DFT results

formula  space group  method  result
strontium molybdate(IV)  P2₁/m  r²SCAN+U  calculated smallest direct band-gap energy E_g,dir 0.72 eV
BiMgLa  I4/mmm  r2SCAN  magnetic moment per atom 0.00 μ_B/atom